DFT results

H3SeBr in No. 160 by HSE06+D3 → compression modulus 12 GPa
Ba2Y2Te3SeH2 in No. 69 by PET-OMAD-S (machine-learned potential) → compression modulus 43 GPa
CsRbAg6Te2S2 in Cm by PBEsol → compression modulus 12 GPa
MgTa2Se4 in No. 58 by SOGGA → compression modulus 82 GPa